Simulation summary

1. Zr4C3O [#65]: r²SCAN elastic stiffness constant C44 156 GPa, elastic stiffness constant C55 173 GPa, elastic stiffness constant C66 152 GPa